Simulation summary

r2SCAN gives the point defect Pt_Ga in wurtzite GaN (P6_3mc) a Bader charge of the Pt atom in charge state +3 of 1.19 e, a Bader charge of the Pt atom in charge state +2 of 1.04 e, a Bader charge of the Pt atom in charge state +1 of 0.89 e, a Bader charge of the Pt atom in charge state 0 of 0.71 e, a Bader charge of the Pt atom in charge state -1 of 0.41 e and a Bader charge of the Pt atom in charge state -2 of 0.09 e.